First-principles data

At the GGA-PBEsol level, Ba2AlTaO6 (space group Fm-3m) shows a minimum optical phonon frequency ω_min at the Γ point (imaginary modes negative) of 135.1 cm^-1, an average high-frequency dielectric constant of 4.704, an average lattice thermal conductivity at 300 K of 8.822 W/m·K, a mean phonon thermal conductivity κph at 300 K, excluding phonon-isotope scattering of 8.858 W/m·K, a direction-averaged n(0) of 2.169 and a ne − no of 0.000.
At the HSE level, SrNiCu2 (space group R3m) shows a minimum optical phonon frequency ω_min at the Γ point (imaginary modes negative) of 62.99 cm^-1.
According to SevenNet-l3i5 (machine-learned potential), monoclinic lutetium stannate (space group C2/m) has a minimum optical phonon frequency ω_min at the Γ point (imaginary modes negative) of -58.06 cm^-1.
According to GGA-PBEsol, HfTaC2 (space group Pmmn) has a minimum optical phonon frequency ω_min at the Γ point (imaginary modes negative) of 116.7 cm^-1, an electron-phonon coupling strength λ of 0.548 and a 300 K electron mean free path of 6.481 nm.
According to HSE, Sc4GaN5 (space group R-3m) has a minimum optical phonon frequency ω_min at the Γ point (imaginary modes negative) of 100.7 cm^-1.
According to GGA-PBEsol, rhombohedral CSi3 (space group R3m) has a minimum optical phonon frequency ω_min at the Γ point (imaginary modes negative) of 61.61 cm^-1.
According to HSE06+D3(BJ), rhombohedral TiSnPtS6 (space group R3) (+2.4% biaxial strain in the (0001) plane, other dimensions held) has a minimum optical phonon frequency ω_min at the Γ point (imaginary modes negative) of 39.11 cm^-1.
At the GGA-PBEsol level, Y3LuCo4 (space group Cm) (at 5 GPa) shows a minimum optical phonon frequency ω_min at the Γ point (imaginary modes negative) of 90.51 cm^-1.
At the HSE level, orthorhombic Cr3B4 (space group Immm) shows a minimum optical phonon frequency ω_min at the Γ point (imaginary modes negative) of 182.1 cm^-1.
According to rVV10, Pb6SSeTe4 (space group P3m1) has a minimum optical phonon frequency ω_min at the Γ point (imaginary modes negative) of 21.69 cm^-1.
At the HISS level, SrZn5 (space group P6/mmm) shows a minimum optical phonon frequency ω_min at the Γ point (imaginary modes negative) of 93.58 cm^-1.
At the PET-OMAD-S (machine-learned potential) level, L12 Pt3In (space group Pm-3m) (+0.8% biaxial strain in the (111) plane) shows a minimum optical phonon frequency ω_min at the Γ point (imaginary modes negative) of 103.9 cm^-1.
At the r²SCAN level, tetragonal WZnAl2 (space group I-4m2) (+2% biaxial strain in the (001) plane) shows a minimum optical phonon frequency ω_min at the Γ point (imaginary modes negative) of 137.2 cm^-1.
According to SevenNet-0 (machine-learned potential), tetragonal Hf2GaBi3 (space group P-4m2) (at 3 GPa) has a minimum optical phonon frequency ω_min at the Γ point (imaginary modes negative) of 32.71 cm^-1.
At the r²SCAN level, rhombohedral In2ScAlAs4 (space group R3m) shows a minimum optical phonon frequency ω_min at the Γ point (imaginary modes negative) of 32.79 cm^-1.
According to DFT-LDA, Cs2PbCl2At2 (space group I4/mmm) (at 1.5 GPa) has a minimum optical phonon frequency ω_min at the Γ point (imaginary modes negative) of 21.82 cm^-1.
At the SevenNet-0 (machine-learned potential) level, tetragonal Ni3CuAl4 (space group P4/mmm) shows a minimum optical phonon frequency ω_min at the Γ point (imaginary modes negative) of 56.18 cm^-1.
At the PET-OMat-S (machine-learned potential) level, trigonal PdAuCuSn2 (space group P3m1) shows a minimum optical phonon frequency ω_min at the Γ point (imaginary modes negative) of 35.59 cm^-1.
At the HSE level, orthorhombic ZrSnO4 (space group Cmmm) (at 4 GPa) shows a minimum optical phonon frequency ω_min at the Γ point (imaginary modes negative) of 117.5 cm^-1.
According to r²SCAN, orthorhombic Ag3VS2Te2 (space group Cmm2) has a minimum optical phonon frequency ω_min at the Γ point (imaginary modes negative) of 33.16 cm^-1, an average lattice thermal conductivity at 300 K of 1.613 W/m·K and a mean phonon thermal conductivity κph at 300 K, excluding phonon-isotope scattering of 1.617 W/m·K.
At the HSE level, tetragonal Pb3GeO4 (space group I4mm) shows a minimum optical phonon frequency ω_min at the Γ point (imaginary modes negative) of -82.07 cm^-1.
According to GGA-PBEsol, tetragonal Ba2InO3Cl (space group P4/nmm) has a minimum optical phonon frequency ω_min at the Γ point (imaginary modes negative) of 38.94 cm^-1, an average high-frequency dielectric constant of 4.233, a direction-averaged n(0) of 2.057 and a ne − no of -0.018.
According to r²SCAN, VRhGe (space group F-43m) has a minimum optical phonon frequency ω_min at the Γ point (imaginary modes negative) of 218.3 cm^-1, an average lattice thermal conductivity at 300 K of 29.34 W/m·K and a mean phonon thermal conductivity κph at 300 K, excluding phonon-isotope scattering of 30.61 W/m·K.
According to rVV10, trigonal ZrPbPtS6 (space group P3m1) (on the lattice of ZrSnPtS6) has a minimum optical phonon frequency ω_min at the Γ point (imaginary modes negative) of 21.60 cm^-1.